formula; space group; theory; energy of formation [eV/atom]
rhombohedral ordered GeSe0.4Te0.6; R-3m; PET-OMat-S (machine-learned potential); -0.12